With r²SCAN+rVV10, we obtain for Ru₂OBr₈ in C2/m an electron m* at 5° relative to the a axis of 1.6 m₀ and an electron effective mass m_e* at 5° from the (001) normal of 12 m₀. With r²SCAN+U, we obtain for RbVOF₃ in Pbam an effective mass of electrons along the crystallographic c axis of 3.1 m₀. Calculations on C₁₇H₂₁BrO in P2₁ with r²SCAN+rVV10 yield an electron m* (∥ b) of 1.9 m₀ and a conduction-band effective mass along a of 2.5 m₀. With r²SCAN, we obtain for SrAgSF in P4/nmm an electron effective mass in the ab plane of 0.36 m₀ and an effective mass of electrons along the crystallographic c axis of 0.53 m₀. With r²SCAN+U, we obtain for Sr3Sn2MoO9 in C2/m an electron m* (∥ b) of 0.93 m₀ and an electron effective mass m_e* at 19° to [101] of 6.2 m₀. Calculations on Li₄CoIrO₆ in C2 with r²SCAN+U yield an electron effective mass at 3° from the normal to the bc plane of 13 m₀, an electron m* (∥ b) of 20 m₀ and a m_e* at 3° from c of 23 m₀. Calculations on C₁₆H₁₂O₂S in P1̄ with r²SCAN+rVV10 yield an electron effective mass m_e* at 22° to [101] of 4.2 m₀, an electron effective mass m_e* at 9° to [101̄] of 9.3 m₀ and a conduction-band effective mass 12° off the ac-plane normal of 11 m₀. Calculations on K₂S₂O₇ in C2/c with r²SCAN yield an electron effective mass m_e* at 2° to [101] of 0.48 m₀, an electron m* (∥ b) of 0.65 m₀ and an electron effective mass m_e* at 27° to [101̄] of 0.68 m₀. With r²SCAN, we obtain for Sr₃RhCmO₆ in R3̄c an electron effective mass in the ab plane of 5.7 m₀ and an effective mass of electrons along the crystallographic c axis of 5.3 m₀. With r²SCAN+U, we obtain for MnSbO₄ in Pnc2 an effective mass of electrons along the crystallographic c axis of 2.2 m₀ and an electron m* (∥ b) of 2.3 m₀. With r²SCAN, we obtain for Li₃Nd₂PmSe₆ in C2/m a conduction-band effective mass along a of 0.42 m₀, an electron m* (∥ b) of 0.42 m₀ and an out-of-plane (⊥ ab) electron effective mass m* of 0.50 m₀. With r²SCAN, we obtain for RbLiThO₃ in Cmcm a conduction-band effective mass along a of 0.46 m₀, an electron m* (∥ b) of 0.52 m₀ and an effective mass of electrons along the crystallographic c axis of 0.63 m₀. Calculations on CuCoO₃ in R3̄ with r²SCAN+U yield an electron effective mass in the ab plane of 5.4 m₀ and an effective mass of electrons along the crystallographic c axis of 8.3 m₀. With r²SCAN, we obtain for CrCmS₃ in Pnma an electron m* (∥ b) of 0.38 m₀, a conduction-band effective mass along a of 0.61 m₀ and an effective mass of electrons along the crystallographic c axis of 0.93 m₀. Calculations on KCuTiS3 in P21/m with r²SCAN yield an electron m* (∥ b) of 0.53 m₀, an electron effective mass at 4° from the normal to the bc plane of 3.0 m₀ and a m_e* at 4° from c of 7.7 m₀. With r²SCAN+rVV10, we obtain for ordered FeTe₀.₇₅Se₀.₂₅ in P1 an electron m* at 12° relative to the a axis of 2.5 m₀, an electron effective mass m_e* at 20° to [011̄] of 3.9 m₀ and a conduction-band effective mass 24° off the ac-plane normal of 11 m₀. Calculations on BiCu₃Se₃ in R3̄ with r²SCAN yield an electron effective mass in the ab plane of 0.23 m₀ and an effective mass of electrons along the crystallographic c axis of 0.96 m₀. Calculations on BaCdBiF in P4/nmm with r²SCAN+rVV10 yield an electron effective mass in the ab plane of 0.13 m₀ and an effective mass of electrons along the crystallographic c axis of 3.3 m₀. With r²SCAN+rVV10, we obtain for CsLiUTe₃ in Cmcm a conduction-band effective mass along a of 1.6 m₀, an effective mass of electrons along the crystallographic c axis of 3.4 m₀ and an electron m* (∥ b) of 12 m₀. Calculations on C₂₄H₂₂Na₂O₁₂P₄ in P1̄ with r²SCAN+rVV10 yield an electron m* at 2° relative to the a axis of 2.0 m₀. With r²SCAN+rVV10, we obtain for K₂TlRhBr₆ in R3̄ an electron effective mass in the ab plane of 0.51 m₀ and an effective mass of electrons along the crystallographic c axis of 0.93 m₀. With r²SCAN, we obtain for BaTa₂O₆ in Pbam an effective mass of electrons along the crystallographic c axis of 0.90 m₀, an electron m* (∥ b) of 2.6 m₀ and a conduction-band effective mass along a of 3.9 m₀. With r²SCAN+U, we obtain for RbNi(SeO₄)₂ in R3̄ an electron effective mass in the ab plane of 4.9 m₀ and an effective mass of electrons along the crystallographic c axis of 43 m₀. Calculations on Rb2PoCl4 in I4/mmm with r²SCAN+rVV10 yield an electron effective mass in the ab plane of 0.65 m₀ and an effective mass of electrons along the crystallographic c axis of 6.2 m₀. With r²SCAN+rVV10, we obtain for C20H16Cl2N2O4Zn2 in P-1 an electron effective mass m_e* at 13° to [11̄0] of 2.1 m₀ and an electron effective mass m_e* at 15° to [110] of 17 m₀. With r²SCAN, we obtain for Cs₅AgF₆ in C2/m an electron effective mass m_e* at 4° to [101̄] of 0.56 m₀, an electron m* (∥ b) of 0.61 m₀ and an electron effective mass m_e* at 3° to [101] of 0.63 m₀. Calculations on Li4NiPdO6 in C2 with r²SCAN+U yield an electron effective mass m_e* at 9° to [101] of 0.99 m₀, an electron m* (∥ b) of 2.1 m₀ and an electron effective mass m_e* at 9° to [101̄] of 7.5 m₀. Calculations on CoTa₂O₆ in P321 with r²SCAN+U yield an electron effective mass in the ab plane of 15 m₀ and an effective mass of electrons along the crystallographic c axis of 1.3 m₀. Calculations on C₁₆H₂₈Cl₂F₆P₂Pd in P1̄ with r²SCAN+rVV10 yield an effective mass of electrons along the crystallographic c axis of 5.0 m₀. Calculations on Rb₂KYCl₆ in P2₁/c with r²SCAN+rVV10 yield an electron m* (∥ b) of 5.5 m₀, an electron effective mass m_e* at 10° from the (001) normal of 6.4 m₀ and an electron m* at 10° relative to the a axis of 17 m₀. Calculations on KTl2TiBr6 in P-1 with r²SCAN+U+rVV10 yield a conduction-band effective mass along a of 1.9 m₀, an electron effective mass m_e* at 21° from the (001) normal of 6.4 m₀ and a conduction-band effective mass 5° off the ac-plane normal of 21 m₀. Calculations on PuZnPO in R-3m with r²SCAN yield an electron effective mass in the ab plane of 2.6 m₀ and an effective mass of electrons along the crystallographic c axis of 0.64 m₀.